Computed values

1. Sc$_{2}$Pd$_{3}$Al (P$\bar{3}$m1, no. 164): HSEsol computed bandgap energy 0.00 eV
2. La$_{4}$Pd$_{2}$Sn$_{5}$ (C2/m, no. 12), (110) face, 4.3 Å film: SOGGA computed bandgap energy 0.00 eV